Crystal	Space group	Theory	Result	measured
CaLa3GaSi3	Pmm2	r2SCAN meta-GGA	resistivity times mean free path along worst axis 193 ×10⁻¹⁶ Ω m²	-
Th2OsInPb	P21/m	r2SCAN meta-GGA	states at the Fermi level per eV per atom of its element (Th 6d) 0.65; states at the Fermi level per eV per atom of its element (Th 5f) 0.18; states at the Fermi level per eV per atom of its element (Os 5d) 0.18; states at the Fermi level per eV per atom of its element (In 5s) 0.068; states at the Fermi level per eV per atom of its element (In 5p) 0.31; states at the Fermi level per eV per atom of its element (Pb 6s) 0.036	-
Cs2Ce2ScS6	C2/m	r2SCAN+rVV10	net magnetic moment 0.09 μB/atom	-
TiV2Se4	Fdd2	r2SCAN meta-GGA	formation energy -1.15 eV/atom	-
LaCuGa6	P4/mmm	r2SCAN meta-GGA	electrons per atom (filled shells, Ga 4s) 1.0; band centre from the Fermi level (filled shells, Ga 4s) -6.95 eV; electrons per atom (filled shells, Ga 4p) 2.1; band centre from the Fermi level (filled shells, Ga 4p) -3.81 eV	-
Mg15Hf	P-6m2	r2SCAN meta-GGA	unscreened plasma energy of free electrons 3.97 eV; least unscreened plasma energy over polarisations 3.22 eV; lowest plasmon 11.24 eV; plasmonic quality −ε1/ε2 at 633 nm 1.5; sunlight absorbed by an opaque piece 19 %; daylight through a 10 nm film 22 %	-
Cs4AuI2Cl	P2/m	r2SCAN+rVV10	energy above hull 66 meV/atom; cohesive energy 2.89 eV/atom; density 4.27 g/cm³; formation energy with spin-orbit coupling -1.478 eV/atom	-
ZrSbS4	C2/m	r2SCAN+rVV10	colour CIELAB (L*) 65; colour CIELAB (a*) -8; colour CIELAB (b*) 13; colour CIELAB (C*) 16	-
C20H12N2O4Pb	P-1	r2SCAN+rVV10	electron mass (at 6° from a) 1.8 m_e; electron mass (at 19° from [1−10]) 5.8 m_e	-
C6H16Cl6HfN2S2	P2_1/c	HSE06 hybrid DFT	calculated band gap 4.98 eV	-
La3CoSb	Pnma	r2SCAN+rVV10	sizes of spin moments (with spin-orbit coupling, Co) 0.27 μB	-
CsMnScSe3	Cmcm	r2SCAN meta-GGA	mean spins with what they induce (Mn) 4.86 μB	-
TiNi3Pt4	I4/mmm	r2SCAN meta-GGA	density 15.4 g/cm³	-
Sc2Mn3Co	Cmcm	r2SCAN meta-GGA	elastic constant (C11) 170 GPa; elastic constant (C12) 50.1 GPa; elastic constant (C13) 30.1 GPa; elastic constant (C22) 136 GPa; elastic constant (C23) 57.3 GPa; elastic constant (C33) 189 GPa	-
Au12In5Ga2	C2/m	r2SCAN meta-GGA	resistivity times mean free path along worst axis 22.3 ×10⁻¹⁶ Ω m²	-
Cr4OF11	P2	r2SCAN+U	site moments (O) -0.40 μB	-
LiNO3·3H2O	Cmcm	r2SCAN+rVV10 shifted to the HSE06 gap	refractive index at 589 nm (along a) 1.39; refractive index at 589 nm (along b) 1.59; refractive index at 589 nm (along c) 1.57	refractive index = 1.365 (single crystal, at 589 nm, least principal value)
La2EuH8	Immm	r2SCAN meta-GGA	volume 11.9 Å³/atom	-
LaPaV2O8	I-4	r2SCAN shifted to the HSE06 gap	refractive index at long wavelengths 2.47; electronic permittivity 6.12; refractive index at 589 nm 3.45; birefringence at long wavelengths 0.313; birefringence at 589 nm 0.779; onset of direct absorption at 1 per μm 1.58 eV	-
La5MgCu4	P4/mmm	r2SCAN meta-GGA	reflectance (450 nm) 56 %; reflectance (550 nm) 52 %; reflectance (633 nm) 56 %; reflectance (650 nm) 56 %	-
C12H13NO3S	P21	r2SCAN+rVV10	calculated least direct gap 3.86 eV	-
ZrPTe	P4/nmm	r2SCAN+rVV10	plasma frequency 4.28 eV; rms Fermi velocity 8.50 ×10⁵ m/s; resistivity times mean free path 23.3 ×10⁻¹⁶ Ω m²; lowest plasma frequency 1.15 eV; highest plasma frequency 5.18 eV; resistivity times mean free path along best axis 15.9 ×10⁻¹⁶ Ω m²	-
RbHS3	P21	r2SCAN + spin-orbit coupling	r2SCAN gap with the coupling 2.16 eV	-
Y2CuP2O	C2/m	r2SCAN meta-GGA	elastic constant (C46) -22.7 GPa	-